CS2 [P4_2/mnm, no. 136], under 0.5 GPa pressure
functional: HSE06+D3
dilatation ΔV/V: -10.96 %

Bi2TeO6 [Cmce, no. 64]
functional: TASK
onset energy of strong light absorption (abs. coeff. 10/μm): 3.538 eV
power reflection coefficient at 589 nm: 14.92 %
refractive index at 589 nm: 2.259
imaginary refractive index (589 nm): 0.000
refractive index at 193 nm: 2.651
imaginary refractive index (193 nm): 0.981

NiPtSn8 [C222]
functional: PBEsol+DMFT
largest persistent d-electron local moment in the paramagnet: 0.042 Bohr magnetons
max. instantaneous d moment: 0.967 Bohr magnetons
QP mass enhancement: 1.040

Zn8Si [I4/mmm, no. 139]
functional: vdW-DF
remark: doubtful: it includes the strain energy of another functional's geometry
formation enthalpy: 0.12 eV per atom

C6Br6 [P2_1/c, no. 14], -0.75% (100) biaxial strain
functional: r2SCAN50
calculated minimum direct band gap: 6.322 eV

PbSnZn2As2Sb2 [Fmm2, no. 42]
functional: GGA-PBEsol
calculated bandgap energy: 0.00 eV

Ge2TiSe2Te2 [C2/m]
functional: DFT-LDA
remark: doubtful: the cell's symmetry or starting geometry may have kept it from a lower structure
calculated bandgap energy: 0.00 eV

NiPt7 [Fm-3m, no. 225], ferromagnetic (001) planes stacked antiferromagnetically
functional: GGA-PBEsol
DOS within ~0.4 eV of EF: 1.557 states/eV per atom
maximum local spin moment: 0.612 Bohr magnetons
E − E(FM start): 29.73 meV per Ni atom

Al5InN6 [P3m1, no. 156], -2% (0001) biaxial strain
functional: r²SCAN
effective mass of electrons: 0.47 mₑ

Al4InAs4Sb [R3m, no. 160]
functional: MACE-MPA-0 (machine-learned potential)
softest optical mode frequency at q = 0 (negative if unstable): 36.92 cm-1

Fe3V [I4/mmm, no. 139]
functional: PBEsol+SOC
remark: doubtful
net magnetization: 1.38 μB/atom

CuInTe2 [R3m]
functional: PET-MAD-S 1.6 (machine-learned potential)
K0: 45 GPa
observed: CuInTe2 (chalcopyrite, I-42d): bulk modulus = 45.4 GPa

Te2Se [P6_3mc, no. 186], initial space group P63mc
functional: PET-MAD-S 1.6 (machine-learned potential)
remark: doubtful: it includes the strain energy of another functional's geometry
formation enthalpy: 0.03 eV per atom

Ag3Sn2Sb [P4/mmm]
functional: r²SCAN
DOS within ~0.2 eV of EF: 0.360 states/eV per atom

C4O6 [P2_1/c, no. 14]
functional: rVV10
ρ: 2.147 g/cm3
mean nearest-neighbor separation: 1.290 angstrom
lattice constant a: 4.726 angstrom
b: 5.833 angstrom
lattice constant c: 9.082 angstrom
β (conventional cell): 117.1 degrees

Mn2C [P6_3/mmc, no. 194]
functional: HISS
V/N: 8.3 Å3/atom